CaMnNiP2 (I-4m2), neutral P vacancy, 25-atom cell, from the pure elements by r2SCAN (remark: doubtful: it relaxed to a cell whose proportions differ from the given one's by over 8%) -> defect formation enthalpy ΔHf 1.17 eV
PtMo2Nb (P42/mmc, No. 131), neutral niobium monovacancy, supercell size: 32 atoms, reference: pure elements by PET-OMAD-S (machine-learned potential) -> defect formation enthalpy ΔHf 2.43 eV